First-principles data

* δ-Pd2Al3 (11-20), 8.4-Å-thick slab: DFT-PBEsol (remark: doubtful: the k-mesh, or the interpolation on it, may be too coarse) density of electronic states g(E) within roughly 0.2 eV on either side of the Fermi level 0.391 states/eV per atom
* tetragonal ScHf4N4 (001) (space group I4/m), 9.0-Å-thick slab: DFT-HSE06 density of electronic states g(E) within roughly 0.2 eV on either side of the Fermi level 0.327 states/eV per atom
* monoclinic Pt2Cu5 (001) (space group C2/c), 10.2-Å-thick slab: DFT-PBEsol (remark: doubtful) density of electronic states g(E) within roughly 0.2 eV on either side of the Fermi level 0.437 states/eV per atom
* tetragonal TiAlN (space group I-4m2): HSEsol density of electronic states g(E) within roughly 0.2 eV on either side of the Fermi level 0.423 states/eV per atom
* cubic Rb2NbCl6 (111) (space group Fm-3m), 5.7-Å-thick slab: DFT-r2SCAN density of electronic states g(E) within roughly 0.2 eV on either side of the Fermi level 1.321 states/eV per atom
* trigonal V2W (space group P-3m1): DFT-r2SCAN density of electronic states g(E) within roughly 0.2 eV on either side of the Fermi level 1.196 states/eV per atom, mean Fermi speed 3.374 10⁵ m/s
* tetragonal IrCuZnGa (space group I-4m2): vdW-DF-C09 density of electronic states g(E) within roughly 0.2 eV on either side of the Fermi level 0.303 states/eV per atom, mean Fermi speed 7.455 10⁵ m/s
* rhombohedral In5P4As (11-20) (space group R-3m), 7.7-Å-thick slab: DFT-r2SCAN (remark: doubtful) density of electronic states g(E) within roughly 0.2 eV on either side of the Fermi level 0.292 states/eV per atom
* tetragonal Rh2WO6 (001) (space group P4_2/mnm), 9.0-Å-thick slab: BLYP density of electronic states g(E) within roughly 0.2 eV on either side of the Fermi level 0.482 states/eV per atom
* tetragonal LaRuGe3 (space group I4mm): DFT-PBEsol density of electronic states g(E) within roughly 0.2 eV on either side of the Fermi level 0.386 states/eV per atom
* nickel monosilicide, (001)-oriented film, ca. 11 Å thick: DFT-r2SCAN density of electronic states g(E) within roughly 0.2 eV on either side of the Fermi level 0.350 states/eV per atom
* YAu, (100)-oriented film, ca. 11 Å thick, outermost gold exchanged for cobalt: BEEF-vdW density of electronic states g(E) within roughly 0.2 eV on either side of the Fermi level 0.769 states/eV per atom, spin polarisation in the vicinity of the Fermi level -6.34 %, highest spin magnetic moment among all atomic sites 1.173 μB
* Mg3RhCu2 (space group P-3m1): BEEF-vdW density of electronic states g(E) within roughly 0.2 eV on either side of the Fermi level 0.388 states/eV per atom
* tetragonal Nb5Mo4Co (space group P4/mmm): DFT-r2SCAN density of electronic states g(E) within roughly 0.2 eV on either side of the Fermi level 0.700 states/eV per atom
* BaPt2Zn4, (100)-oriented film, around 8 Å in thickness, indices relative to the ordered structure's axes, outermost Zn exchanged for Cd: DFT (LDA) density of electronic states g(E) within roughly 0.2 eV on either side of the Fermi level 0.335 states/eV per atom
* Ca3PdIn3Ge2 (space group P-62m): optB88-vdW density of electronic states g(E) within roughly 0.2 eV on either side of the Fermi level 0.275 states/eV per atom
* hexagonal La3RhAl3Sn2 (10-10) (space group P-62m), 12.9-Å-thick slab: rev-vdW-DF2 density of electronic states g(E) within roughly 0.2 eV on either side of the Fermi level 0.585 states/eV per atom
* Nb5Ga3, (101)-oriented film, ca. 11 Å thick, outermost niobium exchanged for hafnium: DFT-HSE06 density of electronic states g(E) within roughly 0.2 eV on either side of the Fermi level 0.594 states/eV per atom
* CoV (space group Pm-3m), (110) surface, 8.1 Å film: DFT-r2SCAN (remark: doubtful) density of electronic states g(E) within roughly 0.2 eV on either side of the Fermi level 0.858 states/eV per atom, spin polarisation in the vicinity of the Fermi level -10.74 %, highest spin magnetic moment among all atomic sites 1.749 μB
* YbPb3, (111)-oriented film, ca. 8 Å thick, outermost lead exchanged for palladium: DFT-HSE06 (remark: doubtful) density of electronic states g(E) within roughly 0.2 eV on either side of the Fermi level 0.384 states/eV per atom
* monoclinic SnGe2 (100) (space group C2/m), 18.9 Å thick hydrogen-passivated film: DFT-PBEsol density of electronic states g(E) within roughly 0.2 eV on either side of the Fermi level 0.022 states/eV per atom
* Pt3Zn2, (0001) film, about 11 Å thick ({111} on the underlying cubic axes), with Rh for the outermost Pt: SCAN+rVV10 density of electronic states g(E) within roughly 0.2 eV on either side of the Fermi level 0.849 states/eV per atom
* tetragonal Ti5Au2Al (space group I4/mmm): DFT-HSE06 density of electronic states g(E) within roughly 0.2 eV on either side of the Fermi level 0.556 states/eV per atom
* monoclinic MoVTe4 (space group Cm), two-dimensional (2D) nanosheet, N = 3 layers: mBEEF density of electronic states g(E) within roughly 0.2 eV on either side of the Fermi level 0.465 states/eV per atom
* tetragonal Zr8Bi (001) (space group I4/mmm), 6.3-Å-thick slab: DFT-HSE06 density of electronic states g(E) within roughly 0.2 eV on either side of the Fermi level 0.850 states/eV per atom
* hexagonal RhAl2 (10-10) (space group P-62m), 18.4-Å-thick slab: optB88-vdW density of electronic states g(E) within roughly 0.2 eV on either side of the Fermi level 0.371 states/eV per atom
* orthorhombic Zr3Fe (100) (space group Cmcm), 6.5-Å-thick slab: DFT-HSE06 (remark: doubtful: the cells may be in different spin or electronic states, so their differences needn't come from the stated change) density of electronic states g(E) within roughly 0.2 eV on either side of the Fermi level 0.613 states/eV per atom
* tetragonal PtZn3 (space group I4/mmm): DFT-HSE06 density of electronic states g(E) within roughly 0.2 eV on either side of the Fermi level 0.237 states/eV per atom
* hexagonal HfRhGe (10-10) (space group P-62m), 17.0-Å-thick slab: r²SCAN+SOC density of electronic states g(E) within roughly 0.2 eV on either side of the Fermi level 0.579 states/eV per atom
* WNi3Zn2 (space group P4/mmm): vdW-DF-cx density of electronic states g(E) within roughly 0.2 eV on either side of the Fermi level 0.562 states/eV per atom
* orthorhombic Au3In5Sb (010) (space group Imm2), 20.9-Å-thick slab: WC density of electronic states g(E) within roughly 0.2 eV on either side of the Fermi level 0.391 states/eV per atom
* Cu3In2 (space group P-3m1), (0001) surface, 10.8 Å film: DFT-PBEsol (remark: doubtful) density of electronic states g(E) within roughly 0.2 eV on either side of the Fermi level 0.452 states/eV per atom